compound, symmetry, case, theory, electron work function [eV]
tetragonal Ni2P2Sr, I4/mmm, "(100) slab, film thickness 7.8 Å", HISS, 3.54